Computed values

Q: What does rev-vdW-DF2 give for SiH2I2 adsorbed on Si-terminated PtSi(011) (axes b < a < c) precovered with 3.8 CH3 per nm² (1.58 nm² cell) (remark: this method missed its lab check on clean surfaces)?
A: The ΔE_ads (negative for stable adsorption) is -0.58 eV.

Task: estimate the r²SCAN on HSE06 geometries result for Fe_Hf in HfO4Zr in Pc, #7 (polar orthorhombic phase, alternating Hf/Zr (001) layers, charge state +1, S = 5/2, approximately C1 symmetry) (remark: a lower, rearranged state exists).
Answer: net unpaired spin on all iron atoms combined 3.48 electrons, net unpaired spin on all hafnium atoms combined 0.00 electrons, net unpaired spin on all oxygen atoms combined 1.50 electrons and net unpaired spin on all zirconium atoms combined 0.01 electrons

Q: What does r²SCAN with half a core hole give for an O atom (neighbours Ga at 1.84 Å (which has 4 O), Ga at 1.84 Å (4 O), In at 2.16 Å (6 O); 3.86 Å from the defect) at an O vacancy (charge 0; the missing O was bonded to 1 In and 2 Ga; nearest metals Ga at 1.4 Å, In at 1.9 Å, Ga at 2.2 Å, In at 3.6 Å and Ga at 3.7 Å) in amorphous In-Ga oxide (In:Ga = 1:1) (remark: such values missed their lab check; a learned potential made the glass)?
A: The change in oxygen K-edge X-ray absorption onset energy from that of the same atom without the defect is 0.47 eV and the shift in the center of gravity of the O K-edge absorption relative to the same atom without the defect is 0.17 eV.

Task: estimate the ωB97X-D3(BJ) result for the TS of the protolysis SiBr4(g) + CH3C(O)OH(g) → SiBr3OC(CH3)(O)(g) + HBr(g) (singlet pathway).
Answer: bond-breaking Si···Br distance 2.82 angstrom, Mayer bond order of the scissile silicon–bromine bond 0.43, bond-breaking H···O distance 1.13 angstrom, Mayer bond order of the scissile hydrogen–oxygen bond 0.56, d(Si–O) of the forming bond 1.72 angstrom and forming-bond Si-O Mayer BO 0.93

Q: What does HISS give for an O vacancy near the interface of orthorhombic Hf0.5Zr0.5O2(100) on amorphous Al2O3 (4.2 Å into the amorphous Al2O3 from interface 1, at a site bonded to 3 Al, Fermi level at the VBM of orthorhombic Hf0.5Zr0.5O2, against O2 molecules) (remark: one site in one model; not converged with the cell's size; a lower structure may be missing; not checked against measurements)?
A: The ΔE_f, charge state +2 is -1.72 eV.

Task: estimate the r²SCAN+rVV10//rev-vdW-DF2 result for Ru(EtCp)2 adsorbed on Al-terminated RuAl(100) precovered with 1.9 CH3CH(CH2)CH3 per nm² (1.61 nm² cell) (remark: the same calculation in rev-vdW-DF2 missed its lab check on clean surfaces).
Answer: ΔE_ads (negative for stable adsorption) -1.17 eV and E_ads − E_ads(clean surface), positive if weaker -0.38 eV

Q: What does RPBE give for Sb_3 adsorbed on the (2×2) O(hcp)/Ru(0001) surface at 0.25 ML O coverage (lowest-energy isomer identified, without surface reaction) (remark: the same calculation in r2SCAN+rVV10 missed its lab check)?
A: The energy gain per atom on clustering of isolated adatoms (positive if clustering is favourable) is -0.10 eV and the per-atom atomization energy of the supported cluster, to free atoms and the bare surface is 3.22 eV.

Task: estimate the PBEsol result for polar orthorhombic ZrO2 (space group 29) with a cation-site Sn fraction of 6.25% ((001) thin film, in-plane biaxial strain 0%, one Zr30Sn2O64 quasirandom supercell, homogeneous ferroelectric switching along the Pbcm path in which O²⁻ penetrates the cation planes) (remark: the same calculation in r2SCAN+rVV10 missed its lab check; real films switch at far lower fields).
Answer: intrinsic coercive field for forward switching, from the steepest slope of the energy path 14.1 MV/cm and theoretical intrinsic coercivity from the steepest slope of the polarization-reversal path, backward 14.1 MV/cm

Task: estimate the CCSD(T)//ωB97X-D3(BJ) result for gas-phase ligand exchange between Al(CH3)2Cl and SiCl(CH3)3 to form Al(CH3)Cl2 and Si(CH3)4 (remark: not checked against measurements).
Answer: H(TS) − H(separated reactants) at 298 K on the singlet (S = 0) surface 91.2 kJ/mol

Task: estimate the harmonic transition-state theory on optB88-vdW//rev-vdW-DF2 result for the dissociation of Si3H8* into SiH3SiHSiH3* and H* on the Si-terminated NiSi2(111) surface precovered with 15.6 Si atoms/nm² (surface cell area 1.15 nm²) (remark: the same calculation in rev-vdW-DF2 missed its lab check on clean surfaces' barriers).
Answer: log10(k_f/s⁻¹) at 200 °C 5.9, log10(k_f/s⁻¹) at 300 °C 7.1, log10(k_f/s⁻¹) at 400 °C 8.0 and log10 of the reactive sticking coefficient at 300 °C -4.8

Q: What does LDA give for anatase TiO2 with 1 Y for Ti and 1 V for Ti in 16 formula units (lowest arrangement found, stress-free, space group P1, the ideal anatase cell's axes a ≤ b, single domain at 0 K and fixed strain) (remark: the same calculation in r2SCAN+rVV10 missed its lab check; a very soft mode makes the permittivity uncertain along one axis; the cell is polar, so this may be a frozen ferroelectric's response)?
A: The lowest principal static dielectric constant is 26.5, the intermediate principal static dielectric constant is 43.0 and the largest principal component of the total (electronic + ionic) static dielectric tensor is 124.

Q: What does RPBE//r²SCAN+rVV10 give for the etch step Br2(g) → Br (on a further H) + Br (on the site's own Ge and its neighbour Ge), with the surface's Ge-Ge (the named bond) and Ge-Ge and Ge-H parted, which frees HBr (the first reaction of Br2 near the Ge-Ge back bond of (*Ge)(*GeH)GeBr2; once the site has reacted with 1 HBr) on Ge(110) with one H on each top Ge atom (1.36 nm² surface cell) (remark: r2SCAN+rVV10 missed its lab check on barriers; a lower path may exist; another bond may react more easily)?
A: The barrier height measured from the adsorbed state is 0.50 eV, the transition-state energy relative to the separated reactants is 0.50 eV and the barrier height for the reverse reaction is 1.37 eV.